First-principles data

rev-vdW-DF2 run on the reaction Al(CH3)2Cl* → Al(CH3)2* + Cl* on Al/Ir-terminated IrAl(110) precovered with 15.6 Ir per nm², 1.02 nm² cell (remark: this method missed its lab check on clean surfaces' barriers; the barrier may be far too high, as the path may not begin at the reactant's lowest pose) finished: energy of the transition state relative to the gas-phase reactant = -2.05 eV
optB88-vdW//rev-vdW-DF2 run on the reaction Al(CH3CH(CH2)CH3)* → Al* + CH3CH(CH2)CH3* on Al/Cu-terminated θ-CuAl2(101) (remark: the same calculation in rev-vdW-DF2 missed its lab check) finished: activation barrier from the adsorbed reactant = 0.78 eV
LAK on r2SCAN geometries run on InGaZnO4 in the amorphous state, O atom (bonded to 2 In, 1 Ga and 1 Zn; 3.20 Å from the defect) at an O vacancy holding one H (charge -1; as H on metal; the missing O was bonded to 1 Ga and 3 Zn; nearest metals Zn at 1.6 Å, Zn at 1.8 Å, Ga at 1.9 Å, Zn at 2.0 Å and In at 3.4 Å) (remark: such values missed their lab check; a learned potential made the glass; metals trap two of the electrons, and in HSE06 such forms are almost never as stable as charge +1) finished: quadrupole coupling C_Q of ¹⁷O = -2.76 MHz
RPBE//r2SCAN+rVV10 run on bare hexagonal La2O3(0001), etch step *La + *OH + HF(g) → *La-F + H2O(g) (HF turning OH into H2O; once the site has reacted with 1 HF), 1.20 nm² cell (remark: not checked against measurements; a barrierless path may exist; a higher saddle may lie on the way; no saddle was found) finished: activation barrier (from the start of the path) = 0.39 eV
r2SCAN+rVV10//rev-vdW-DF2 run on reaction Ir(MeCp)(chd)* → Ir(chd)* + (MeCp)* on Ir(211) precovered with 7.7 O per nm², 1.82 nm² cell, chd: 1,3-cyclohexadiene (remark: the same calculation in rev-vdW-DF2 missed its lab check on clean surfaces' barriers; it binds differently on the clean surface; the top lies below the separated reactants or products) finished: energy of the transition state less that on the clean surface, both relative to the gas = 1.70 eV
PBEsol on rescaled r2SCAN geometries run on AlTi2C (space group P6_3/mmc), N_i, N absorbed from N2 gas into its preferred site, coordinated to 3 Al and 2 Ti (remark: not checked against measurements) finished: solution energy (without zero-point energy) = -1.42 eV, solution energy (with zero-point energy from r2SCAN) = -1.40 eV
r2SCAN+rVV10//rev-vdW-DF2 run on the reaction HI* → H* + I* on Ru(0001) precovered with 2.9 tmm per nm², 1.02 nm² cell, tmm: trimethylenemethane (remark: the same calculation in rev-vdW-DF2 missed its lab check on clean surfaces' barriers; any barrier to entering the layer is left out) finished: energy of the transition state relative to the gas-phase reactant = -0.15 eV
r2SCAN+rVV10//rev-vdW-DF2 run on reaction Al(dmap)I* → AlI* + dmap* on Al/Cu-terminated η2-CuAl(001) (axes b < c < a), dmap: 1-dimethylamino-2-propoxide (remark: this method puts whole depositions too far uphill) finished: reaction energy (each species adsorbed separately) = 0.68 eV